DFT results

Task: estimate the MACE-MPA-0 (machine-learned potential) result for In5Sn in #5.
Answer: volume 27.4 Å³/atom